When a Zn atom (bonded to 4 O; 2.80 Å from the defect) at an O vacancy (charge +2; the missing O was bonded to 3 In; nearest metals In at 2.2 Å, In at 2.3 Å, In at 2.4 Å, Zn at 2.8 Å and Ga at 3.4 Å) in amorphous InGaZnO4 (cooled at 3 K/ps) is calculated with r²SCAN (remark: not checked against measurements; a learned potential made the glass; includes a lasting rearrangement of the glass; without the cell's charged background, about 0.2 eV higher per unit of positive charge; with the core hole its sign may differ), the initial-state Zn 1s binding-energy shift (relative to its element's mean in the defect-free film) is -0.29 eV and the initial-state Zn 1s binding-energy shift (relative to the same atom without the defect) is 0.34 eV.

When a Zn atom (bonded to 3 O and 1 H; to 4 O without the defect; 1.84 Å from the defect) at an O vacancy holding two H (charge 0; as two H on metals; the missing O was bonded to 1 Ga and 3 Zn; nearest metals Ga at 1.9 Å, Zn at 2.0 Å, Zn at 2.0 Å, Zn at 2.3 Å and Ga at 3.4 Å) in amorphous In-Ga-Zn-O (In:Ga:Zn = 1:3:6) is calculated with r²SCAN (remark: not checked against measurements; a learned potential made the glass; with the core hole its sign may differ), the initial-state Zn 1s binding-energy shift (relative to its element's mean in the defect-free film) is 0.74 eV and the initial-state Zn 1s binding-energy shift (relative to the same atom without the defect) is 0.73 eV.

When a Zn atom (bonded to 4 O; 2.63 Å from the defect) at interstitial H (charge -1; as H on metal; nearest metals Zn at 1.6 Å, Zn at 1.9 Å, Zn at 2.6 Å, Zn at 2.8 Å and Zn at 2.9 Å) in amorphous In-Ga-Zn-O (In:Ga:Zn = 1:1:4) is calculated with r²SCAN (remark: not checked against measurements; a learned potential made the glass; usually not the lowest form at this charge; includes a lasting rearrangement of the glass; without the cell's charged background, about 0.2 eV higher per unit of positive charge; with the core hole its sign may differ), the initial-state Zn 1s binding-energy shift (relative to its element's mean in the defect-free film) is 0.74 eV and the initial-state Zn 1s binding-energy shift (relative to the same atom without the defect) is 0.39 eV.